First-principles data

clean (001)-oriented monoclinic HfO2 surface, B atom (bonded to 3 F, and to O of the surface) of intact adsorbed BF3, coverage 0.95 per nm² by HSE06 ΔSCF on r2SCAN+rVV10 geometries (remark: not checked against measurements; the surface is metastable, as it has a lower form; partly dissociated, with a bond stretched by over 18%; at best metastable, as a reacted form is lower; a bond of the surface opens) => B 1s BE shift from B with 3 bonded F neighbors in BF3 vapor -2.81 eV
clean Si(111) 2×2, adatom/rest-atom reconstructed, B atom (in BCl2; bonded to 2 Cl, and to Si of the surface) of reacted BCl3 (split into BCl2 (on Si) and Cl (on Si)), coverage 0.65 per nm² by PBEsol ΔSCF on r2SCAN+rVV10 geometries (remark: not checked against measurements; the real surface's full reconstruction is left out; other products may be lower; less sure, as electrons probably drifted into a level that the hole pulls down) => B 1s BE shift from B with 3 bonded Cl neighbors in BCl3 vapor -4.07 eV
bare β-Ga2O3(010), B atom (in B2H5; bonded to 3 H and B, and to O of the surface) of reacted B2H6 (split into B2H5 (on O) and H (on Ga)), coverage 0.73 per nm² by r2SCAN ΔSCF on r2SCAN+rVV10 geometries (remark: not checked against measurements; the surface is metastable, as it has a lower form; other products may be lower) => B 1s core-level shift (CLS) from the line of B with bonds to 4 H and to B in gas-phase B2H6 0.60 eV, initial-state B 1s CLS vs. B with 4 H and one B as nearest neighbors in B2H6 vapor 1.93 eV, final-state contribution to the B 1s core-level shift relative to B bonded to 4 H and B in gas-phase B2H6 -1.33 eV
4H-SiC, B–C complex (B_Si–C_Si), 4H polytype, charge +1, on the Si site with 4 C at 1.88 to 1.89 Å, atom: B with 3 C at 1.63 Å, part of the defect by HSE06 ΔSCF on r2SCAN geometries (remark: such values missed their lab check, which had only other elements) => B 1s XPS chemical shift vs. B on the Si site (q = -1) 1.27 eV